W native oxide, modeled as a-WO$_3$ with 4.1 OH/nm², reaction O-H* + Ru(EtCp)2 → O-Ru(EtCp)* + EtCpH (Ru(EtCp)2 = bis(ethylcyclopentadienyl)ruthenium) at a full inhibitor layer of trimethoxy(propyl)silane (bound by Si(nPr)(OMe)3 + H* → SiC5H13O2* + CH4O; 2.0 per nm²), 1.46 nm² cell; HSE06-D3(BJ)//r2SCAN+rVV10 (remark: not checked against measurements; a surface atom is drawn up, over an unknown barrier; one patch of a glass that a learned potential made); ΔE, separated reactants → adsorbed products: 2.21 eV; E(separated products) − E(separated reactants): 2.25 eV
the gas-phase silylation WF6 + Si2Cl6 → W(SiCl3)F5 + SiCl3F; ωB97M-V//ωB97X-D3(BJ); ratio of the Eckart tunneling-corrected to the uncorrected rate constant for the highest TS at 100 °C: 1; ratio of the Eckart tunneling-corrected to the uncorrected rate constant for the highest TS at 200 °C: 1; ratio of the Eckart tunneling-corrected to the uncorrected rate constant for the highest TS at 300 °C: 1; ratio of the Eckart tunneling-corrected to the uncorrected rate constant for the highest TS at 400 °C: 1
Ir_2 cluster supported on a WS$_2$ monolayer, unreacted with the surface; r2SCAN+rVV10 (remark: this method missed its lab check; rests on an intact structure that is metastable against reacting with the surface; the flat form isn't level); energy of the heaped or upright form less the flat-lying form: -0.10 eV
Mo(110), with half a layer of O in threefold hollows (2×1), C atom (in C4H9S; bonded to 3 H and C) of reacted BuSH (split into C4H9S (on Mo) and H (on Mo)), coverage 0.89 per nm²; r2SCAN ΔSCF on r2SCAN+rVV10 geometries (remark: its lab check passed, but had no case like this; other products may be lower; the hole is probably overscreened in this small cell); carbon 1s electron binding energy below the Fermi level after calibration against a single experimental peak: 284.69 eV
CCHCHCHCHC adsorbed on CsCl-type RuSi(110) with Ru/Si termination; optB88-vdW//rev-vdW-DF2 (remark: the same calculation in rev-vdW-DF2 missed its lab check); formation energy ΔE$_f$ with respect to gaseous CH$_4$ and H$_2$: 7.54 eV
B-Nb$_2$O$_5$ (C2/c, monoclinic), $\mathrm{Cl_{i}}$; DD-RSH-CAM (remark: a lower state may be missing; a further charge may be stable; this method missed its lab check); most positive thermodynamically stable charge state: 5 e; q$_{min}$ (lowest stable charge state): -1 e
a 4-atom Cu cluster on α-cristobalite SiO2(101) with 2.4 OSiMe3 and 2.4 OH per nm², lowest form found, unreacted with the surface; GGA-PBEsol (remark: the same calculation in r2SCAN+rVV10 missed its lab check; may include a change of the surface itself; an atom lies within the surface); E$_f$/atom, referenced to the bulk metal: 1.88 eV; cohesive energy per atom of the adsorbed cluster, including its bonding to the surface, vs. free atoms (positive = bound): 2.19 eV; fragmentation energy into adsorbed clusters of 2 and 2 atoms: 0.86 eV
gas-phase dissociation Hf(NHMe)(OMe)3 → Hf(OMe)3 + NHMe; r2SCAN-D4//ωB97X-D3(BJ) (remark: not checked against measurements); D_0: 3.91 eV
amorphous Ga$_2$O$_3$ (a-Ga$_2$O$_3$), O atom (bonded to 3 Ga; 3.24 Å from the defect) at interstitial H (charge +1; as a hydroxyl; nearest metals Ga at 2.4 Å, Ga at 2.4 Å, Ga at 2.7 Å, Ga at 2.7 Å and Ga at 2.7 Å); r2SCAN meta-GGA (remark: not checked against measurements; a learned potential made the glass; without the cell's charged background, about 0.2 eV higher per unit of positive charge; with the core hole its sign may differ); initial-state O 1s binding energy relative to the average for oxygen in the defect-free film: -0.04 eV; O 1s BE shift (initial state only, same atom, defective minus pristine): -0.07 eV
amorphous Ga-Zn mixed oxide with a molar Ga-to-Zn ratio of 5:1, Ga atom (with a share of the trapped electrons; neighbours O at 1.84, 1.87 and 1.87 Å; nearest metal Ga at 2.44 Å; 1.49 Å from the defect) at an O vacancy (charge 0; the missing O was bonded to 3 Ga; nearest metals Ga at 1.5 Å, Ga at 1.6 Å, Ga at 2.2 Å, Ga at 3.4 Å and Ga at 3.7 Å); HSE06 on r2SCAN geometries (remark: such values missed their lab check; a learned potential made the glass); ⁷¹Ga NMR quadrupolar coupling parameter C_Q: 14.0 MHz; electric field gradient asymmetry parameter: 0.58
amorphous HfO2 with 6.7 OH per nm², reaction C2H3O2* + H2 → AcOH + H* at a full inhibitor layer of acetic acid (bound by AcOH + OH* → C2H3O2* + H2O; 6.7 per nm²), 1.19 nm² cell; optB88-vdW//r2SCAN+rVV10 (remark: r2SCAN+rVV10 missed its lab check on layers' densities and losses; one patch of a glass that a learned potential made); ΔE, separated reactants → adsorbed products: 1.78 eV; E(separated products) − E(separated reactants): 2.53 eV; ΔE$_{des}$ (gaseous product): 0.75 eV
ferroelectric t-KNbO$_3$(001) (P4mm) between (001)-oriented palladium plates with no voltage across them, 16 cation planes thick, ending in NbO2 below and KO above, fcc Pd strained to fit the film, abrupt single-domain model, polarized toward the top interface, reached by spontaneous reversal from the opposite polarity; HSE06 band edges on the r2SCAN+rVV10 line-up (remark: this method missed its lab check; carriers spilled into the film in r2SCAN+rVV10, so barriers and fields reflect a pinned band edge, not the interface); electron Schottky barrier height with polarization pointing away from the interface: 0.22 eV; electron Schottky barrier height with polarization pointing toward the interface: 0.71 eV; Φ$_p$ (P pointing away from the interface): 2.70 eV; E$_F$ − E$_V$ at the interface that the polarisation points towards: 2.20 eV